First-principles data

ordered Hf$_{0.5}$Zr$_{0.5}$O$_2$ (space group Pc), Cu$_{Hf}$ center, spin state with total moment 4 μB for defect charge +1 and 3 μB for defect charge 0
functional: DD-r²SCAN
remark: one charge is never the lowest (negative U); the same atoms are lower as another defect; the spin is unsure
mass-weighted displacement ΔQ between charge states +1 and 0: 2.91 amu^½ Å
largest single-atom relaxation between charge states +1 and 0: 0.15 Å